Within LAK + defect scattering theory, off-center N on the Si site in NiSi in Pnma (remark: not checked against measurements) is found to have an average residual resistivity per at.% over crystal directions, dilute limit of 33.3 μΩ cm per at.%.

Within rev-vdW-DF2, adsorbed acetic acid on the bare (111) surface of nickel (molecularly adsorbed at 1.20 per nm²) (remark: the same calculation in r2SCAN+rVV10 missed its lab check) is found to have a ΔE_ads (negative means binding) of -0.75 eV.

Within TASK on r2SCAN geometries, diamond-structure Ge (Fd-3m) in which Sb replaces 1.56% of the atoms (N_Sb = 6.8×10²⁰ cm⁻³) (periodic dopants in the neutral charge state, undoped r2SCAN lattice vectors, spin-orbit effects omitted, bottom of the conduction band taken at L) (remark: not checked against measurements) is found to have a shift of the lowest split CBM level upon doping of -0.106 eV, an unfolded spectral weight of the lowest component of the split conduction band minimum of 24 %, a shift with doping of the next-to-lowest level of the split conduction band minimum (CBM) of -0.052 eV and a spectral weight of the second-lowest level formed by splitting of the conduction band edge Ec of 75 %.

the gas-phase ligand exchange Zn(CH3)2 + Zn(C2H5)2 → Zn(C2H5)(CH3) + Zn(C2H5)(CH3) was studied in PW6B95-D3(BJ)//ωB97X-D3(BJ) (remark: not checked against measurements), where its enthalpy of reaction at 298 K equals 0.2 kJ mol⁻¹.

Within PBEsol ΔSCF on HSE06 geometries, the mean line of the regular N atoms inside the GaN in a stack of Si₃N₄ film on the GaN(11̄00) substrate (remark: one small model of the interface) is found to have a N 1s line position on the binding-energy scale (GaN VBM at zero, calibrated to one measured line) of 396.15 eV.

The removal of one surface atom as PdCl2(g) on initially clean Pd(110) after adsorption of 4.7 Cl atoms per nm² (0.86 nm² surface cell) was studied in RPBE//r2SCAN+rVV10 (remark: not checked against measurements; an upper bound; its electronic state is in doubt; r2SCAN+rVV10's magnetism here may be an artefact), where its lowest-energy removal cost among the sites examined, any ligands taken off the surface equals 3.23 eV.

Within r2SCAN+rVV10//rev-vdW-DF2, the reaction Rh(EtCp)* → Rh* + (EtCp)* on Rh(211) (remark: the same calculation in rev-vdW-DF2 missed its lab check; an earlier saddle may be higher; the slab's lower magnetic state isn't used) is found to have an activation energy (Ea) relative to the adsorbed reactant state of 0.62 eV.

Within r2SCAN molecular dynamics, one impact of a neutral 25 eV He atom on clean W(100) surface (incident along the normal, on a line that passes 0.70 Å from W at the top and 1.64 Å from W 1.5 Å below the top, slab at 0 K) (remark: one trajectory, not a mean) is found to have a kinetic energy of all atoms neither sputtered nor reflected at the end of the run (101 fs) of 0.36 eV, a net potential energy gained by the end of the 101 fs simulation of 0.65 eV and a final energy loss to the surrounding solid through damping after 101 fs of 0.04 eV.

an intermediate of the gas-phase ligand exchange CuCl + AlH(CH3)2 → CuH + Al(CH3)2Cl (singlet, with both the old and the new bonds) was studied in ωB97X-D3(BJ), where its molar entropy at 298 K and 1 bar referenced to the isolated reactants equals -154.8 J/(mol K), its Cu···Al separation in the additional bonding contact between the reactants equals 2.45 Å, its order of the additional copper-aluminum bond between the two reacting species from Mayer analysis equals 0.32 and its sum of Hirshfeld charges on the atoms of the first reactant equals 0.16 e.

The reaction O-H* + MoCp2H2 → O-MoH(C5H5)2* + H2 (MoCp2H2 = bis(cyclopentadienyl)dihydridomolybdenum) on SiOCH, modeled as methylated amorphous SiO₂ with 2.8 Si-CH₃ and 1.4 OH per nm² (1.45 nm² supercell) was studied in r2SCAN+rVV10 (remark: not checked against measurements; one patch of a glass that a learned potential made; the slab may have a lower form), where its reaction energy before product desorption, relative to the separated reactants equals -0.59 eV, its E(separated products) − E(separated reactants) equals -0.52 eV and its E_des of the gaseous product equals 0.07 eV.

Within PBE0-D3(BJ)//ωB97M-V, the gas-phase reaction Nb(OtBu)5 → Nb(OH)(OtBu)4 + Me2C=CH2 (remark: not checked against measurements) is found to have a single-step enthalpy barrier at 298 K of 200.2 kJ mol⁻¹.

an extra Al atom in amorphous SiOₓ with x = 1.5 (total charge 0, sample mean over the set of cells) was studied in DFT (r2SCAN) (remark: not checked against measurements; the glass is a bond-switching model), where its effective migration barrier over 10 Å, measured from the lowest site equals 2.30 eV.

Within r2SCAN+rVV10//rev-vdW-DF2, the reaction Ru(Cp)* + O* → Ru* + cyclo[CH(O)CHCHCHCH]* on Ru(10-11) (remark: this method puts whole depositions too far uphill) is found to have a reaction energy for separately adsorbed reactants and products of 1.12 eV.

Zn-substituted m-phase HfO₂ (P21/c) with a Zn cation fraction of 9.38% and a compensating O-vacancy fraction of 4.69% (σ = 0, single SQS configuration, Hf₂₉Zn₃O₆₁) was studied in DFT (LDA) (remark: not checked against measurements), where its E − E_Pca2_1 equals -32.0 meV per formula unit.

One Ar atom in x = 1.75 composition of a-SiOₓ modeled by Si₄₀O₇₀ (energetically preferred site in one glass model, centered 3.17 Å from the nearest atom of the unperturbed network, closest approach Ar–O at 3.24 Å) was studied in r2SCAN on r2SCAN+rVV10 geometries (remark: not checked against measurements; the glass is a bond-switching model), where its gas insertion energy E_ins (w.r.t. the free gas, negative for binding) equals -0.06 eV.

Within ωB97M-V//ωB97X-D3(BJ), the gas-phase dissociative ionization e⁻ + AlCl3(CO) → AlCl2(CO) + Cl⁺ + 2 e⁻ (remark: not checked against measurements) is found to have a minimum energy thermochemically required for the reaction at 0 K of 18.09 eV.

α-PbO₂-phase TiO₂ with 2 Y on the Ti sublattice and 2 F on the O sublattice per 8-f.u. supercell (energetically preferred among sampled configurations, mechanically free) was studied in DFT-PBEsol (remark: the same calculation in r2SCAN+rVV10 missed its lab check; the rutile cell is partly reconstructed; the α-PbO2-type cell is partly reconstructed; these methods wrongly put other TiO2 phases below rutile; the α-PbO2-type cell's phonons weren't tested), where its E_rel (rutile reference) equals -167.4 meV per formula unit.

NHNH on the (111) surface of iridium was studied in detailed balance with unit sticking on r2SCAN+rVV10//rev-vdW-DF2 (remark: the same calculation in rev-vdW-DF2 missed its lab check on binding energies), where its log10 of the desorption rate constant in s⁻¹ at 200 °C equals -7.4, its log10 of the desorption rate constant in s⁻¹ at 300 °C equals -3.2 and its log10 of the desorption rate constant in s⁻¹ at 400 °C equals -0.2.

O at the bcc Mo Σ5 (210)[001] symmetric tilt GB (1 solute atom per 0.89 nm²) was studied in DFT (r2SCAN) (remark: not checked against measurements), where its solute energy at the most stable free-surface site on either side of the fracture, relative to interstitial solution in bulk Mo (negative = segregates) equals -4.87 eV.

the gas-phase reaction SiMe3(O2CH) → SiHMe3 + CO2 was studied in r2SCAN-D4//PBE0-D3(BJ) (remark: not checked against measurements), where its reaction enthalpy at 298 K equals 79.5 kJ mol⁻¹.

Within PW6B95-D3(BJ)//ωB97X-D3(BJ), an intermediate minimum on the potential energy surface for the gas-phase ligand exchange ScBr₃ + Zn(C₂H₅)₂ → Sc(C₂H₅)Br₂ + Zn(C₂H₅)Br (S = 0, old bonds retained and new bonds formed, not on the reaction path) (remark: not checked against measurements) is found to have a H(298 K) − ΣH(free reactants, 298 K) of -136.7 kJ mol⁻¹.

the O-transfer channel of the gas-phase RhCl(CO)₂ + N₂O reaction leading to RhOCl(CO)₂ + N₂ was studied in transition-state theory with Eckart tunneling on ωB97M-V//ωB97X-D3(BJ) (remark: this method missed its lab check on rates; needs a change of spin, so may be far slower), where its log10 of the singlet-channel high-pressure limiting rate coefficient in cm³ molecule⁻¹ s⁻¹ at 100 °C equals -28.7, its log10 of the singlet-channel high-pressure limiting rate coefficient in cm³ molecule⁻¹ s⁻¹ at 200 °C equals -25.4, its log10 of the singlet-channel high-pressure limiting rate coefficient in cm³ molecule⁻¹ s⁻¹ at 300 °C equals -23.2 and its log10 of the singlet-channel high-pressure limiting rate coefficient in cm³ molecule⁻¹ s⁻¹ at 400 °C equals -21.6.

Within r2SCAN+rVV10, the reaction H* + H* → H2(g) (recombinative desorption) at the two atoms of one dimer (Si-H and Si-H) on H-covered Si(001)-2×1, strained by +1.5% in its plane (2.44 nm² surface cell) is found to have a transition-state interatomic distance of the H–H bond made in the reaction of 0.95 Å, a TS bond length of the shorter of the two Si–H bonds that are cleaved of 1.70 Å, a TS bond length of the longer of the two Si–H bonds that are cleaved of 2.13 Å and a lower bound on the imaginary frequency of the transition state of 788 cm⁻¹.

Within PBEsol (partly with r2SCAN force constants) + T-matrix and Boltzmann transport, the Si_N defect in c-BN (1 × 10^20 defects per cm^3, each with charge +2 and 3 unpaired electrons, no phonon scattering by free carriers) (remark: the same calculation in r2SCAN missed its lab check on dopants that give free carriers; the defect's scattering is probably a little low; leaves out scattering by the defect's spin or reorientation; from a small supercell, whose images affect the defect strongly) is found to have a κL reduction at room temperature of 52 % and an added lattice thermal resistivity Δ(1/κL) at room temperature of 1.2 m K/kW.

The reaction Mg(C5H5)2(g) + H* → MgC5H5* + C5H6(g) (exchange with a surface group; the molecule's C atom bonds to the surface group's H atom, and the rest of the molecule stays on the surface) at a surface N atom on H-covered Al0.25Ga0.75N(000-1) (H on three top atoms in four, 1.04 nm² cell) was studied in transition-state theory on rev-vdW-DF2//r2SCAN+rVV10 (remark: not checked against measurements; crowded by its periodic images; one random arrangement of the alloy), where its log10 of the rate constant in s⁻¹ from an intermediate at 700 °C equals 6.1, its log10 of the rate constant in s⁻¹ from an intermediate at 900 °C equals 7.2 and its log10 of the rate constant in s⁻¹ from an intermediate at 1100 °C equals 8.0.

Within rev-vdW-DF2, CH₃CH(CH₃)NCHCH₃ on Al/Ni-terminated NiAl(110) (remark: this method missed its lab check) is found to have a binding energy to the surface (negative if bound) of -1.00 eV and a ΔEf (vs. CH₄(g), NH₃(g), H₂(g)) of 3.52 eV.

parallel bilayer InSe with AbbA BccB stacking (under -4% biaxial strain, stacking listed bottom to top, anions in uppercase) was studied in DFT (LDA) (remark: not checked against measurements), where its perpendicular distance between facing atomic planes of neighbouring layers equals 2.954 Å, its ΔV (top vacuum − bottom vacuum) equals -21.4 mV, its interlayer shear mode frequency in the rigid-layer approximation equals 12.6 cm⁻¹, its ω_LBM (rigid layers) equals 23.5 cm⁻¹ and its ΔV (electrostatic potential averaged over atomic sites, top layer − bottom layer) equals -21.2 mV.

A Ga atom (bonded to 6 O; to 5 O without the defect; 3.68 Å from the defect) at an O vacancy (charge +2; the missing O was bonded to 3 Ga; nearest metals Ga at 1.7 Å, Ga at 2.0 Å, Ga at 2.0 Å, Ga at 3.0 Å and Ga at 3.5 Å) in amorphous Ga₂O₃ (a-Ga₂O₃) was studied in DFT (r2SCAN) (remark: such values missed their lab check; a learned potential made the glass; includes a lasting rearrangement of the glass), where its gallium-71 quadrupolar coupling C_Q equals -24.0 MHz and its η (EFG) equals 0.40.

Within DD-RSH-CAM, Ni on Ge's site in GeSi3 in P-4m2 (an ordered alloy) is found to have a d_min(Ni–Si), q = 0 of 2.37 Å, a Ni off-site displacement, q = 0 of 0.08 Å, a d_min(Ni–Si), q = -1 of 2.37 Å, a Ni off-site displacement, q = -1 of 0.17 Å, a d_min(Ni–Si), q = -2 of 2.37 Å and a Ni off-site displacement, q = -2 of 0.13 Å.

D0a TiCu₃ (r²SCAN meta-GGA geometry, axes labelled b, c, a from longest to shortest) was studied in hybrid DFT (HSE06), where its areal ballistic conductance for transport normal to the (001) plane equals 0.520 ×10¹⁵ S/m², its areal ballistic conductance for transport normal to the (100) plane equals 0.542 ×10¹⁵ S/m², its areal ballistic conductance for transport normal to the (010) plane equals 0.869 ×10¹⁵ S/m², its areal ballistic conductance for transport normal to the (110) plane equals 0.657 ×10¹⁵ S/m², its areal ballistic conductance for transport normal to the (101) plane equals 0.548 ×10¹⁵ S/m² and its areal ballistic conductance for transport normal to the (011) plane equals 0.684 ×10¹⁵ S/m².

Within rev-vdW-DF2, the reaction TiCl4* + SiCl3* → TiCl3* + SiCl4* on Si-terminated TiSi(210) (axes b < c < a) (remark: this method puts whole depositions too far uphill) is found to have a reaction energy for separately adsorbed reactants and products of 1.61 eV.

N on Ge's site next to Si on Ge's site in diamond-cubic Ge in Fd-3m (at the measured lattice, charge 0, Cs symmetry, local vibrational mode: the 2nd highest of 5) was studied in DFT (r2SCAN), where its harmonic frequency equals 491 cm⁻¹, its harmonic mode frequency ω (64-site supercell, Brillouin zone sampled at one point) equals 475 cm⁻¹, its localised-mode wavenumber in the harmonic approximation for ¹⁵N rather than ¹⁴N on the defect's N site equals 477 cm⁻¹ and its harmonic frequency with the defect's ²⁸Si replaced by ³⁰Si equals 489 cm⁻¹.